DFT results

[r2SCAN+D3(BJ)] AgTe2O5 in C2/c, +1.6% (001) biaxial strain (remark: doubtful): min. O–1NN distance = 1.867 angstrom